DFT results

According to r2SCAN+rVV10, an I atom (bonded to Ti, and to 3 Mo of the surface; one of 2 alike) of intact adsorbed TiI4 on adsorbate-free Mo(110) (surface coverage 0.89 nm⁻²) (remark: partly dissociated, with a bond stretched by over 18%; at best metastable, as a reacted form is lower) has a length of the I–Ti bond of 3.01 Å, a shortest I–Mo_surf bond distance of 2.84 Å, a longest I–Mo(surf) bond length of 2.93 Å and a vertical position with respect to the top non-H surface atom prior to adsorption of 2.4 Å.